Computed values

InMo2O4 (indium molybdenum oxide) (space group P-1, triclinic); r2SCAN; volume 14.8 Å³ per atom
CaMg(AsO4)(OH) (space group P212121, orthorhombic); r2SCAN; volume 11.0 Å³ per atom
Co3NiAlSi3 (cobalt nickel aluminum silicide) (space group P1, triclinic); r2SCAN; volume 10.9 Å³ per atom
NaZnP (sodium zinc phosphide) (space group P63/mmc, hexagonal); r2SCAN; volume 19.8 Å³ per atom
Al35Si2P35 (space group P3m1); r2SCAN; volume 20.6 Å³ per atom
BeAl7Ta16O48 (beryllium aluminum tantalum oxide) (space group Cmmm, orthorhombic); r2SCAN; volume 10.7 Å³ per atom
Ac2SiSe (space group I41/amd); r2SCAN; volume 33.5 Å³ per atom
GeAs2 (space group Pbam); r2SCAN; volume 25.4 Å³ per atom